First-principles data

trigonal InSiS$_3$ (P-31m), aluminum replacing silicon (Al$_\text{Si}$), 1/6 substitution
functional: DFT (LDA)
remark: doubtful: it includes the strain energy of another functional's geometry
substitutional energy: 0.46 eV

rhombohedral GaPtMg$_2$O$_6$ (R3), silicon replacing gallium (Si$_\text{Ga}$), 1/4 substitution
functional: DFT-r2SCAN
substitutional energy: -3.04 eV

monoclinic Sn$_2$Zn$_2$As$_3$Sb (C2), mercury replacing zinc (Hg$_\text{Zn}$), 1/8 substitution
functional: PBEsol+D3
remark: doubtful: it includes the strain energy of another functional's geometry
substitutional energy: 0.15 eV

CdClI, fluorine replacing chlorine (F$_\text{Cl}$) in a sheet, 1/12 substitution
functional: DFT-r2SCAN
substitutional energy: -1.42 eV

Ta3Zn2N (P4132), Se substituting for N, 1 in 4
functional: PET-OMAD-S (machine-learned potential)
substitutional energy: 4.04 eV

cubic BiZr$_6$Sb (Pm-3), cadmium replacing bismuth (Cd$_\text{Bi}$), 1/4 substitution
functional: DFT-PBEsol
substitutional energy: 0.70 eV

orthorhombic Ga$_2$Ca$_2$O$_5$ (Ima2), sulfur replacing oxygen (S$_\text{O}$) (6-fold site), 1/20 substitution
functional: r2SCAN+D4
substitutional energy: 4.11 eV

K2MgH4Cr2O10 (P-1), Br substituting for O (site 3 of 5), 1 in 20
functional: MS-PBEl
remark: doubtful: it includes the strain energy of another functional's geometry
substitutional energy: 2.06 eV

BGO (bismuth orthogermanate), magnesium replacing germanium (Mg$_\text{Ge}$), 1/6 substitution
functional: DFT-PBEsol
substitutional energy: 2.18 eV

triclinic CdCu$_2$GeSSe$_3$ (P1), sodium replacing cadmium (Na$_\text{Cd}$), 1/5 substitution
functional: PET-OMAD-S (machine-learned potential)
substitutional energy: -0.60 eV

Ca2TiPd3Sb4 (C222), P substituting for Sb (site 1 of 3), 1 in 12
functional: DFT-PBEsol
substitutional energy: -0.04 eV

Sc2Ir5P2 (P4/mmm), Au substituting for Ir (14-fold site), 1 in 20
functional: OFR2
remark: doubtful: it includes the strain energy of another functional's geometry
substitutional energy: -0.06 eV

Mg2HgZnTe4 (Pm), I substituting for Te (next to 1 Hg, 1 Mg and 2 Zn), 1 in 16
functional: LAK
remark: doubtful: it includes the strain energy of another functional's geometry
substitutional energy: 0.50 eV

orthorhombic perovskite calcium zirconium trioxide, potassium replacing zirconium (K$_\text{Zr}$), 1/8 substitution
functional: DFT-HSE06
substitutional energy: 14.06 eV

hexagonal Al$_3$LaGe$_2$ (P6$_3$/mmc), silicon replacing aluminum (Si$_\text{Al}$) (7-fold site), 1/18 substitution
functional: PET-OMat-S (machine-learned potential)
substitutional energy: 0.45 eV

YSc4CuS8 (R3m), As substituting for S (next to 1 Cu and 3 Sc), 1 in 16
functional: BEEF-vdW
remark: doubtful: it includes the strain energy of another functional's geometry
substitutional energy: 2.71 eV

hexagonal Ca$_5$As$_3$ (P6$_3$/mcm), sodium replacing calcium (Na$_\text{Ca}$) (14-fold site), 1/20 substitution
functional: DFT-PBEsol
substitutional energy: 0.78 eV

orthorhombic CuAu$_6$V (Pmmm), silver replacing copper (Ag$_\text{Cu}$), 1/4 substitution
functional: DFT-PBEsol
substitutional energy: -0.15 eV

triclinic In$_4$Mg$_7$Ca$_3$ (P-1), barium replacing calcium (Ba$_\text{Ca}$) (18-fold site), 1/6 substitution
functional: r2SCAN+D3(BJ)
substitutional energy: -0.08 eV

tetragonal HfBaN$_2$ (P4/nmm), titanium replacing hafnium (Ti$_\text{Hf}$), 1/8 substitution
functional: DFT-HSE06
substitutional energy: 0.20 eV

trigonal CuPt$_2$SrSi$_2$ (P-3m1), arsenic replacing silicon (As$_\text{Si}$), 1/8 substitution
functional: DFT-HSE06
substitutional energy: 0.32 eV

orthorhombic NiPt$_5$As (Pmmm), antimony replacing arsenic (Sb$_\text{As}$), 1/4 substitution
functional: optPBE-vdW
remark: doubtful: it includes the strain energy of another functional's geometry
substitutional energy: -0.11 eV

tetragonal Ca$_5$Ba$_4$ (I4/mmm), strontium replacing barium (Sr$_\text{Ba}$), 1/12 substitution
functional: DFT-PBEsol
substitutional energy: -0.03 eV

monoclinic TiW$_2$HfSi$_4$ (Pm), gallium replacing silicon (Ga$_\text{Si}$) (site 1 of 4), 1/16 substitution
functional: DFT-HSE06
substitutional energy: 0.95 eV